DFT results

GGA-PBE predicts that neutral antisite silicon on the germanium sublattice (site 1 of 2) in Ge3SiO8 (Cmmm) (24-atom cell, from the pure elements) (remark: doubtful) has a defect formation energy of -2.60 eV.
GGA-PBE gives neutral antisite sodium on the cerium sublattice in NaBaCeAsO6 (F-43m) (40-atom cell, from the pure elements) (remark: doubtful: it includes the strain energy of another functional's geometry) a defect formation energy of 9.13 eV.
GGA-PBE gives Ga3Al2P3As2 (Cm) an energy of formation of -0.45 eV per atom.
PBE+D3(BJ) predicts that the lithium calcium magnesium silicide Li4CaMgSi2 (R3m) has a density of states within about 0.4 eV of the Fermi level of 0.184 states/eV per atom.
r²SCAN gives the β-Ge3N4 (0001) surface (P63/m) (7.7 Å film) an ionization potential of 6.18 eV.
PBE+D3(BJ) gives a neutral vacancy on the oxygen sublattice (next to 2 Ge) in GeSiN2O (Cm) (30-atom cell, from the pure elements) (remark: doubtful: it includes the strain energy of another functional's geometry) a defect formation energy of 2.99 eV.
r²SCAN predicts that a nanosheet of Ga4TeSe3 (P2/m) (1 layer) (remark: doubtful) has an electron affinity of 3.64 eV.
WC gives a neutral vacancy on the germanium sublattice (site 1 of 5) in Ge5Si7 (P3m1) (36-atom cell) (remark: doubtful: the moment doesn't fit the electron count, so bands are partly filled on this k-mesh) a net spin moment of the cell of 0.684 μB and a largest spin moment on one atom of 0.228 μB.
r2SCAN+D3(BJ) gives a nanosheet of AsSbCl3I3 (P3) (2 layers) (remark: doubtful) an ionization potential of 6.99 eV.
HSE predicts that a neutral vacancy on the gallium sublattice (next to 1 As and 3 P) in Ga3Al2P4As (Imm2) (30-atom cell) has a calculated widest gap near the Fermi level of 1.518 eV and a calculated gap between filled and empty levels of 0.000 eV.
GGA-PBEsol predicts that the (010) face of lanthanum tantalum oxide LaTaO4 (C2/c) (11.4 Å film) has an electron affinity of 2.99 eV.
revPBE+D3(BJ) predicts that a nanosheet of Ga2TeSe (remark: doubtful: it includes the strain energy of another functional's geometry) has an energy of formation of -0.33 eV per atom.
DFT-LDA gives the tungsten titanium oxide WTiO4 (I-4m2) a lattice constant a of 3.881 Å, a lattice constant c of 8.437 Å, a density of 7.728 g/cm³, a mean distance to the nearest neighbour of 1.941 Å and a shortest distance between two atoms of 1.941 Å.
GGA-PBE gives selenium at the sulfur position (next to 2 Hf and 2 Te) in a sheet of Hf2Te3S3 (16.7% Se) a density of states within about 0.4 eV of the Fermi level of 0.194 states/eV per atom.
GGA-PBE gives Sn2GeC3N8 (Pm) a mean electron mass of 0.23 electron masses.
GGA-PBEsol gives the (001) face of tin carbide SnC (Fm-3m) (11.9 Å film) a mean distance to the nearest neighbour of 2.337 Å, a distance between the film's outermost nuclei of 9.431 Å and a shortest distance between two atoms of 2.317 Å.